r2SCAN run on Zr2HfBa3Sb6 [C2/m, No. 12] finished: average Sb-site bond length (3 nearest neighbors) = 2.978 angstrom
PET-MAD-S 1.6 (machine-learned potential) run on Lu3O4I [P4/mmm, No. 123] (remark: without LO-TO splitting) finished: top zone-centre optical mode = 558 cm^-1
r2SCAN run on Ga2Cu3Ni3 [Pmmm, No. 47], -3% (010) biaxial strain finished: N(E) within ~0.2 eV of EF = 0.374 states/eV per atom, energy difference ΔE with respect to the unstrained lattice = 17.75 meV/atom, mean in-plane stress (negative in compression) = -8.728 GPa
PBEsol run on Pt3Co [P4/nmm, No. 129] finished: density = 19.12 g cm⁻³, avg. NN distance rNN = 2.619 angstrom, unit cell dimension a = 2.714 angstrom, unit-cell parameter c = 15.18 angstrom, average Pt-site bond length (12 nearest neighbors) = 2.746 angstrom
rVV10 run on C14H12F12I2N2 [P-1, No. 2], external pressure of 4 GPa (remark: doubtful: two programs disagree under rVV10) finished: me* = 6.03 m₀
PBEsol run on strontium orthogermanate (Sr2GeO4) [Fddd, No. 70] finished: atomic volume = 15.9 Å³/atom
optB88-vdW run on Cu3NiMg2 [R-3m, No. 166] finished: calculated electronic band gap = 0.00 eV
PET-OMAD-S (machine-learned potential) run on AlAgSiS4 [C2, No. 5] finished: E_f = -0.68 eV per atom
HSE06 run on C2H8N6NiS2 [P2_1/c, No. 14], external pressure of 4 GPa finished: calculated electronic band gap = 3.24 eV
SevenNet-l3i5+D3(BJ) (machine-learned potential) run on Ca4Ga6O12S [I-43m] finished: atomic volume = 17.2 Å³/atom
PBEsol run on VAg3Sc3S8 [R-3m, No. 166] finished: N(E) within ~0.4 eV of EF = 0.341 states/eV per atom, spin polarisation in the vicinity of the Fermi level = 71.89 %, max. atomic spin moment ms = 1.119 Bohr magnetons
TPSS run on WIrO4 [I4_1md, No. 109] (remark: doubtful: it includes the strain energy of another functional's geometry) finished: E_f = -1.27 eV per atom
HSE06 run on AgCuSbO3 [Pc, No. 7] finished: atomic volume = 13.7 Å³/atom
MS1 run on GaAlTi6N2 [Amm2, No. 38], using the Zr6AlGaN2 cell parameters finished: calculated electronic band gap = 0.00 eV
r2SCAN run on Sn3P4 [P-43m, No. 215] finished: Poisson's ratio νH in the Hill approximation = 0.228, speed of sound (longitudinal, polycrystalline) = 4.490 km/s, vt (polycrystal) = 2.665 km/s, elastic Debye temperature θD = 299.5 K
optB88-vdW run on Mo4AlGeC2 [P-6m2], +1.2% biaxial strain in the (10-10) plane finished: N(E) within ~0.2 eV of EF = 0.588 states/eV per atom